Computed values

compound, space group, theory, calculated energy gap [eV]
InGaAsP, Pmc21, HSE06@PBE, 0.99